Calculated properties

amorphous Ga-Zn oxide (Ga:Zn = 1:5), O atom (neighbours Zn at 1.94 Å (which has 3 O), Zn at 1.96 Å (4 O), Zn at 1.97 Å (4 O), Zn at 2.06 Å (4 O); 3.21 Å from the defect) at an O vacancy (charge +1; the missing O was bonded to 4 Zn; nearest metals Zn at 1.8 Å, Zn at 2.0 Å, Zn at 2.2 Å, Zn at 2.7 Å and Zn at 3.6 Å) | HSE06 on r2SCAN geometries (remark: a learned potential made the glass; this form is never the stable one in HSE06) | s-orbital spin population in the atom's PAW sphere 0.005 electrons | l = 1 projected spin population in the atom's PAW augmentation sphere 0.042 electrons
Pca2₁ ZrO₂ with Ge on 12.5% of the cation sites, clustered on neighbouring sites, stress-free Zr₂₈Ge₄O₆₄ cell, monodomain, 1 = long axis, 3 = polarization direction with fluorite as the nonpolar reference | r2SCAN+rVV10 (remark: not checked against measurements) | stiffness coefficient C44 82 GPa | stiffness coefficient C55 49 GPa | stiffness coefficient C66 99 GPa